DFT results

SevenNet-l3i5 (machine-learned potential) predicts that FePt₆Hg (P4/mmm, no. 123) has an elastic tensor component C44 of 81.84 GPa, a νH of 0.371, a polycrystalline longitudinal elastic wave velocity vl of 4.144 km/s, a vt (polycrystal) of 1.877 km/s and an elastic Debye temperature θD of 251.4 K.

PET-OMAD-S (machine-learned potential) predicts that YPd₄Cu₂Si (R3̄m, no. 166) has an elastic tensor component C44 of 23.21 GPa, a νH of 0.405, a polycrystalline longitudinal elastic wave velocity vl of 4.313 km/s, a vt (polycrystal) of 1.723 km/s and an elastic Debye temperature θD of 236.3 K.

PET-MAD-S 1.6 (machine-learned potential) predicts that TaW₂Re₄ (I4mm, no. 107) has an elastic tensor component C44 of 115.9 GPa, a νH of 0.336, a polycrystalline longitudinal elastic wave velocity vl of 4.253 km/s, a vt (polycrystal) of 2.112 km/s and an elastic Debye temperature θD of 283.4 K.

MACE-MPA-0 (machine-learned potential) predicts that ScGaMgO4 (R3m) has an elastic tensor component C44 of 68.95 GPa, a νH of 0.318, a polycrystalline longitudinal elastic wave velocity vl of 7.570 km/s, a vt (polycrystal) of 3.911 km/s and an elastic Debye temperature θD of 575.8 K.

SevenNet-l3i5 (machine-learned potential) predicts that Cd₄SSeTe₂ (P4̄m2, no. 115) has an elastic tensor component C44 of 17.82 GPa, a νH of 0.354, a polycrystalline longitudinal elastic wave velocity vl of 3.281 km/s, a vt (polycrystal) of 1.559 km/s and an elastic Debye temperature θD of 164.5 K.

PET-OMat-S (machine-learned potential) gives Mo₃MnGa₂C₂ (P3m1, no. 156) an elastic tensor component C44 of 114.7 GPa, a νH of 0.269, a polycrystalline longitudinal elastic wave velocity vl of 5.867 km/s, a vt (polycrystal) of 3.299 km/s and an elastic Debye temperature θD of 466.4 K.

MACE-MPA-0 (machine-learned potential) predicts that Na₂Nb₂Se₃Te (P3m1, no. 156) has an elastic tensor component C44 of 29.67 GPa, a νH of 0.260, a polycrystalline longitudinal elastic wave velocity vl of 4.538 km/s, a vt (polycrystal) of 2.586 km/s and an elastic Debye temperature θD of 306.3 K.

EAM (force field) gives MgFePd₆ (P4/mmm, no. 123) an elastic tensor component C44 of 55.02 GPa, a νH of 0.386, a polycrystalline longitudinal elastic wave velocity vl of 4.590 km/s, a vt (polycrystal) of 1.976 km/s and an elastic Debye temperature θD of 269.3 K.

MACE-MPA-0 (machine-learned potential) predicts that Ce₂IrRh₅B₂ (I4/mmm, no. 139) has an elastic tensor component C44 of 44.14 GPa, a νH of 0.363, a polycrystalline longitudinal elastic wave velocity vl of 4.992 km/s, a vt (polycrystal) of 2.313 km/s and an elastic Debye temperature θD of 313.7 K.

MACE-MPA-0 (machine-learned potential) predicts that LuSb₂O₄Cl (P4/mmm, no. 123) has an elastic tensor component C44 of 28.32 GPa, a νH of 0.268, a polycrystalline longitudinal elastic wave velocity vl of 4.552 km/s, a vt (polycrystal) of 2.563 km/s and an elastic Debye temperature θD of 342.4 K.

HSE06 hybrid DFT predicts that CaAl₂Bi₂ (P6₃/mmc, no. 194) (on the lattice of CaIn2Bi2) has an elastic tensor component C44 of 17.33 GPa, a νH of 0.167, a polycrystalline longitudinal elastic wave velocity vl of 3.197 km/s, a vt (polycrystal) of 2.022 km/s and an elastic Debye temperature θD of 203.5 K.

WC gives RuPt₃ (Pm3̄m, no. 221) an elastic tensor component C44 of 152.2 GPa, a νH of 0.328, a polycrystalline longitudinal elastic wave velocity vl of 4.889 km/s, a vt (polycrystal) of 2.472 km/s and an elastic Debye temperature θD of 337.0 K.

HSE06 hybrid DFT predicts that CeAsSb (P4/nmm) has an elastic tensor component C44 of 37.13 GPa, a νH of 0.259, a polycrystalline longitudinal elastic wave velocity vl of 4.429 km/s, a vt (polycrystal) of 2.525 km/s and an elastic Debye temperature θD of 287.0 K.

PET-MAD-S 1.6 (machine-learned potential) gives Cd₂ZnSb₂ (P3m1, no. 156) an elastic tensor component C44 of 9.83 GPa, a νH of 0.366, a polycrystalline longitudinal elastic wave velocity vl of 3.050 km/s, a vt (polycrystal) of 1.400 km/s and an elastic Debye temperature θD of 159.0 K.

MACE-MPA-0 (machine-learned potential) gives Ta₅Mn₃ (P4/mmm, no. 123) an elastic tensor component C44 of 102.2 GPa, a νH of 0.332, a polycrystalline longitudinal elastic wave velocity vl of 5.196 km/s, a vt (polycrystal) of 2.608 km/s and an elastic Debye temperature θD of 350.5 K.

PET-OMAD-S (machine-learned potential) predicts that CaMg₂BN₃ (I4/mmm, no. 139) has an elastic tensor component C44 of 26.31 GPa, a νH of 0.318, a polycrystalline longitudinal elastic wave velocity vl of 7.573 km/s, a vt (polycrystal) of 3.910 km/s and an elastic Debye temperature θD of 568.8 K.